Within SCAN+rVV10, neutral antisite yttrium on the aluminum sublattice in Al3IrPd2Y3 in P31m (relative to the pure elements, supercell of 27 atoms) (remark: doubtful: it includes the strain energy of another functional's geometry) is found to have a formation energy E_f of 1.08 eV.
Within TASK, the GaHfRu (10-10) surface in P-62m (18.2 Å slab) is found to have a work function of 4.09 eV.
Co8In in I4/mmm was studied in r²SCAN, where its density of states within about 0.2 eV of the Fermi energy equals 0.595 states/eV per atom, its spin polarization P close to the Fermi level equals -51.35 % and its maximum atom-resolved spin moment equals 1.871 μB.
The (010) surface of La2AgSi2 in C2/m (4.4 Å film) was studied in PBEsol, where its density of states within about 0.2 eV of the Fermi energy equals 0.748 states/eV per atom.
A substitutional manganese impurity at the zinc site in O3SiZn in Ibam (1 out of 8) was studied in HSE06, where its calculated maximum bandgap in the neighbourhood of the Fermi energy equals 4.165 eV, its calculated gap between the highest occupied and lowest unoccupied levels equals 4.165 eV, its net spin magnetic moment per cell equals 5 μB and its maximum atom-resolved spin moment equals 4.261 μB.
Within PET-MAD-S 1.6 (machine-learned potential), Br2Po2Th in C2/m is found to have a softest optical mode frequency at q = 0 (negative if unstable) of 41.19 cm-1.
Within rVV10, the MoTi4 (101) surface in I4/m (8.7 Å slab) is found to have a density of states within about 0.2 eV of the Fermi energy of 1.394 states/eV per atom.
Within HSE06, the (001) surface of BaAg2GeS4 in I222 (11.9 Å film) is found to have a ⟨dNN⟩ of 2.427 Å, a slab thickness between the outermost nuclei of 10.79 Å and a minimum nearest-neighbour distance of 2.217 Å.
Ba2Co3O5 in Immm was studied in PBEsol, where its density of states within about 0.4 eV of the Fermi energy equals 0.788 states/eV per atom, its spin polarization P close to the Fermi level equals -61.27 % and its maximum atom-resolved spin moment equals 2.135 μB.
the AlGa4In (100) surface in C2/m (10.2 Å slab) was studied in LDA (remark: doubtful: it includes the strain energy of another functional's geometry), where its surface energy γ equals 0.72 J m-2.
Within HSE06, the Sr3YZn4 (110) surface in P4/mmm (10.6 Å slab) is found to have a work function of 2.94 eV.
the AuCaGaIn (100) surface in C2/m (5.2 Å slab) was studied in BEEF-vdW, where its work function equals 3.43 eV.